DFT results

When a vacant oxygen site in In₂O(PO₄) in P-1 (lattice site 2i, frac. coords [0.26, 0.99, 0.04]) is calculated with HSE06 (remark: further charges may be stable), the transition level above valence band (+2/0) is 1.92 eV and the transition level below conduction band (+2/0) is 1.43 eV.
When carbon replacing zinc in zinc oxide (ZnO) is calculated with r2SCAN with HSE06 band edges (remark: further charges may be stable), the transition level below conduction band (+1/0) is 0.03 eV.
We ran r2SCAN on a (0 0 1)-oriented Y₃ScAg₄ surface in P4/mmm (top layer Y, then Ag, Y and Ag) and found that its work function is 3.25 eV.
When a (1 1 0)-oriented La₃BiSe₆ surface in Cmc2₁ (top layer Se, then La, from the bulk band edges) is calculated with r2SCAN+rVV10, the electron affinity is 3.76 eV.